DFT results

CsPbFBr$_{2}$ (P4/mmm, no. 123) | PBE+D3 | volume 35.7 Å³ per atom
w-BN, +3% [11-20] uniaxial strain, lateral dimensions fixed | HSE06@PBE | theoretical band gap 6.60 eV [lab value: unstrained BN (hexagonal (h-BN), P63/mmc): band gap 5.8 eV (reflection)]
LuV4Ag3O12 (C2/m) | PBE+U | energy of formation -2.06 eV per atom
CoTe (P6$_{3}$/mmc, no. 194) | MACE-MPA-0 (machine-learned potential) | energy of formation -0.08 eV per atom [lab value: formation enthalpy -37.6 kJ/mol (NiAs type, 298 K)]
BiInNi$_{2}$O$_{6}$ (R3, no. 146) | r2SCAN (remark: doubtful: it includes the strain energy of another functional's geometry) | energy of formation -1.22 eV per atom
c-In$_{2}$O$_{3}$ | HSE06@PBE | theoretical smallest direct gap 2.283 eV [lab value: optical gap 3.75 eV (undoped)]
TiMo (Cmmm) | LDA | density of states within about 0.2 eV of the Fermi level 1.176 states/eV per atom | mean Fermi velocity 4.523 10⁵ m/s
Re$_{3}$Mn$_{3}$In$_{2}$C$_{2}$ (P-4m2, no. 115) | PBEsol (remark: not the ground state) | volume 13.0 Å³ per atom
SnGe$_{3}$O$_{8}$ (Cmmm, no. 65), -3% [001] uniaxial strain | PBEsol | mean electron mass 0.19 electron masses
TaNbC$_{2}$ (R-3m, no. 166), +3.6% isotropic strain within the (0001) plane | PBE | lattice constant a 3.282 Å | lattice constant c 15.15 Å | density 10.50 g/cm³ | mean distance to the nearest neighbour 2.272 Å | shortest distance from Ta to its first shell of neighbours 2.267 Å | longest distance from Ta to its first shell of neighbours 2.267 Å
alpha-MgCl$_{2}$, +3% biaxial (0001) strain at constant perpendicular cell length | PBEsol+D3(BJ) | theoretical smallest direct gap 5.114 eV [lab value: unstrained MgCl2 (R-3m): band gap 9.2 eV]
Sc2AgCuCl8 (P-4) | SevenNet-l3i5 (machine-learned potential) | lowest optical phonon at the zone centre (negative if imaginary) 26.16 cm⁻¹